| Crystal | Space group | Theory | Shear modulus [GPa] | Modulus of elasticity [GPa] |
|---|---|---|---|---|
| AgIn2AlO5 | P-6m2 | DFT-r2SCAN | 42 | 117 |